Computed values

When the recoil ejection of HCl from the surface of bare low-quartz SiO2(0001), reconstructed with surface siloxane bridges, plus 7.0 added HCl per nm² (kick along the outward normal to the group HCl as a whole, which has no covalent bonds to the surface and whose Cl is outermost, 1.44 nm² cell at 0 K) is calculated with r2SCAN molecular dynamics (remark: not checked against measurements; may be off, as the trajectory didn't conserve energy well), the kinetic energy left in the outward centre-of-mass motion of ClH(ClH)2 once free of the surface, estimated for a recoil of 0.1972 eV is 0.01 eV.